Formula, Symmetry, System, Method, Result
L12 Fe3Ga, -, [110] axis strained uniaxially by +2%, HSE, net magnetic moment μ 2.0 μ_B/atom
Hf2Ge, I4/mcm, -1.6% biaxial strain in the (110) plane, r²SCAN, electronic DOS in a window of about ±0.2 eV centered on the Fermi energy 0.369 states/eV per atom; direction-averaged in-plane stress σip (positive for tension) -4.903 GPa
Sc2FeCo3, "R-3m, #166", -, DFT-LDA, net magnetic moment μ 0.3 μ_B/atom
RhAgRu6, "P2/m, #10", -, MACE-MPA-0 (machine-learned potential), bulk modulus B 263 GPa
Ni3Ag2In, "C2, #5", -, r²SCAN, volume per atom 14 Å³ per atom
C6H18B3Cl6N3Pb3, "R3c, #161", -, rVV10, lowest zone-center optical phonon frequency (negative if imaginary) 28.72 1/cm
FeCoNi2, "I4/mmm, #139", (001)-plane biaxial strain: +1.2%, AM05, calculated E_gap 0.0 eV
Mn4FeCo3, "Pmmm, #47", -, SevenNet-l3i5 (machine-learned potential), volume per atom 11 Å³ per atom